First-principles data

adsorbate-free β-Ga2O3(010), N atom (bonded to 2 C, and to Ga of the surface) of intact adsorbed pyridine, adsorbed at an areal density of 0.73/nm² by r2SCAN on r2SCAN+rVV10 geometries (remark: the surface is metastable, as it has a lower form) => initial-state Bader charge of N (no core hole) -1.35 e
amorphous Ta2O5 with 4.7 OH per nm², N atom (bonded to 2 C, and to Ta of the surface) of intact adsorbed pyridine, coverage 0.79 per nm² by r2SCAN on r2SCAN+rVV10 geometries (remark: one small patch, and a learned potential made the glass; the surface is metastable, as it has a lower form) => initial-state Bader charge of N (no core hole) -1.35 e, Bader charge of N with the core hole (hole charge included) -1.21 e, Bader electrons gained by the adsorbate upon core-hole creation (overestimates the charge transfer) 0.17
gallium mononitride (GaN), Li_i-Al_Ga associate, charge +1, atom: N with 1 Al at 1.92 Å, 1 Li at 1.97 Å and 3 Ga at 2.00 to 2.02 Å, 1.9 Å from the defect by DFT (r2SCAN) => ground-state partial charge on nitrogen from Bader analysis -1.84 e, change in N Bader charge relative to the perfect crystal -0.23 e
bare (100) face of TiN, N atom (in C4H13N2Si; bonded to 2 C and Si, and to Ti of the surface) of the adsorbed product of the step SiH(NMe2)3 → SiH(NMe2)2* + NMe2*, adsorbed at an areal density of 0.86/nm² by r2SCAN on r2SCAN+rVV10 geometries (remark: the program warned about the relaxation's electronic state; the product may have lower forms) => initial-state Bader charge of N (no core hole) -1.42 e
bare β-Si3N4(0001), surface N atom (bonded to 2 Si, and to Si of the adsorbate; 0.2 Å below the adsorbate-free surface's top heavy atom) beside the adsorbed product of the step SiCl3* → SiCl2* + Cl* (earlier: Si2Cl6 dissociates at its bond to SiCl3; SiCl3 = trichlorosilyl), coverage 0.67 per nm² by r2SCAN on r2SCAN+rVV10 geometries (remark: the surface is metastable, as it has a lower form; the product may have lower forms) => initial-state Bader charge of N (no core hole) -2.18 e, Bader charge of N with the core hole (hole charge included) -1.67 e
structurally distorted (100)-oriented cubic TaN with a bare surface, surface N atom (bonded to 2 Ta, and to C of the adsorbate; 0.8 Å above the adsorbate-free surface's top heavy atom) beside reacted CF (split into C (on N and Ta) and F (on Ta)), adsorbed at an areal density of 0.65/nm² by r2SCAN on r2SCAN+rVV10 geometries (remark: the thin slab distorts; the surface is metastable, as it has a lower form; other products may be lower) => initial-state Bader charge of N (no core hole) -1.32 e, Bader charge of N with the core hole (hole charge included) -1.24 e
amorphous InGaZnO4 with 6.9 OH groups/nm², N atom (in C6H17HfN2O; bonded to 2 C and Hf, and to Ga of the surface) of the adsorbed product of the step O-Hf(NEtMe)3* + H2O → O-Hf(NEtMe)2(OH)* + HNEtMe (earlier: Hf(NEtMe)4 binds at O-H and loses NEtMe as HNEtMe), adsorbed at an areal density of 0.86/nm² by r2SCAN on r2SCAN+rVV10 geometries (remark: one small patch, and a learned potential made the glass; the surface is metastable, as it has a lower form; the product may have lower forms) => initial-state Bader charge of N (no core hole) -1.29 e, Bader charge of N with the core hole (hole charge included) -1.21 e, Bader electrons gained by the adsorbate upon core-hole creation (overestimates the charge transfer) 0.28
hexagonal vanadium aluminium carbide (V2AlC) in P6_3/mmc, N at a vacancy trap on the V sublattice, N adjacent to 3 Al and 2 V by DFT (r2SCAN) => N Bader charge -2.30 e, V_Bader(N) 13.5 Å^3